| Crystal | Symmetry | Case | Theory | Remark | Result |
|---|---|---|---|---|---|
| layered hexagonal (held flat) GaN with Gd on 33.3% of the cation sites | - | clamped to the wurtzite phase's (0001) plane at +2% biaxial strain, one quasi-random Ga32Gd16N48 cell | HSE06 on r²SCAN+rVV10 geometries | this method missed its lab check; 4f levels left out | theoretical energy gap (counting any defect levels) 2.33 eV |
| 4H-SiC | - | vanadium substitutional on Si neighboring the C self-interstitial, 4H polytype, charge +2, Cs symmetry, local vibrational mode: the highest of 3 found about its light atoms | PBEsol at r²SCAN's lattice | further local modes may be missing | harmonic vibrational wavenumber 1305 cm^-1 |
| beta-Ga₂O₃ | #12 | Mg substitutional on Ga neighboring the Ga vacancy, first Ga site 4-coordinate by O, mean 1.84 Å, second Ga site 6-coordinate by O, mean 2.00 Å, spin-only moments 2 μB (charge -2) and 1 μB (charge -3), charge -3 in a higher-lying local minimum | HISS + one-dimensional multiphonon theory with HSE06 coupling | the pair isn't bound at some charges; the host also self-traps holes; its two charges lie on unlike sites; from an extrapolated curve; other routes probably dominate; such values missed their lab check badly, and real capture can be far faster | direct MPE hole capture cross section at 300 K (initial charge -3) 6.5e-20 cm² |
| bare Ta(110) | - | C atom (bonded to 3 H and C) of intact adsorbed EtOH, coverage 0.81 per nm² | RPBE ΔSCF on r²SCAN+rVV10 geometries | not checked against measurements; at best metastable, as a reacted form is lower | core-level C 1s binding-energy shift (relative to C bonded to 3 H and C in gaseous EtOH, after adding the adsorbate-free surface's work function) -0.49 eV |
| activated complex through which ZnCl₂ and SiH(CH₃)₃ exchange ligands in the gas phase to form ZnHCl and SiCl(CH₃)₃ | - | on the S = 0 spin surface | ωB97X-D3(BJ) | - | unsigned imaginary frequency νi 193 cm^-1; length of the additional Zn-Si bond between the two reactants 2.94 Å; bond order (Mayer) of the additional Zn···Si bonding interaction between the reactants 0.18; sum of Hirshfeld atomic charges Σq over the fragment from reactant 1 -0.07 e |
| wurtzite GaN | P63mc | F on N's site next to a vacancy of Ga, in its lowest form at each charge | DD-r²SCAN | the spin is unsure; not checked against measurements | lowest of the three principal elastic dipole components, charge +1, Fermi level pinned to the VBM (positive = lattice dilation) 4.2 eV; middle eigenvalue of the elastic dipole tensor, charge state +1, EF at the valence band maximum (positive for lattice expansion) 7.0 eV; P1 in the +1 charge state for EF = Ev (elastic dipole principal values ordered P1 ≥ P2 ≥ P3, positive for dilatation of the crystal) 9.9 eV |
| a-SiO₂ surface at a coverage of 4.1 OH/nm² | - | band of the Si-O stretch of OH bonded to Si (mixed with the antisymmetric Si-O stretch of OH bonded to Si; bend of OH bonded to Si; the higher in wavenumber of 2 such; one mode per cell), 1.5 nm² surface cell | PBEsol | not checked against measurements; one small patch, and a learned potential made the glass; rough, from few k-points | infrared intensity per cell, sum of the two in-plane polarizations 11 km/mol |
| diamond cubic Si | - | substitutional Cd dopant, overall spin moment 3 μB when the defect charge is +1, 2 μB when it is 0 | DD-r²SCAN | the spin is unsure; such values missed their lab check | structural relaxation energy of the q = +1 state from the atomic positions of the q = 0 state 0.12 eV; electron–phonon coupling strength (Huang–Rhys factor) in charge state +1, from the geometry of charge state 0 5.2; effective phonon energy at charge +1, +1/0 configuration coordinate 22 meV; structural relaxation energy of the q = 0 state from the atomic positions of the q = +1 state 0.13 eV; electron–phonon coupling strength (Huang–Rhys factor) in charge state 0, from the geometry of charge state +1 5.3; effective phonon energy at charge 0, +1/0 configuration coordinate 23 meV |